Calculated properties

r2SCAN with HSE06 band edges gives substitutional Cl on the O site in ZnTaO3F [P-1, #2] (2i site at (0.21, 0.38, 0.9), under the growth conditions most favorable for the defect) an energy of defect formation with the Fermi level at the gap centre of 0.38 eV.

r2SCAN with HSE06 band edges gives a Mg vacancy in calcium magnesium arsenide (CaMg2As2) [P-3m1, #164] (at the chemical potential limit most favorable to the defect) an energy of defect formation with the Fermi level at the gap centre of 0.75 eV.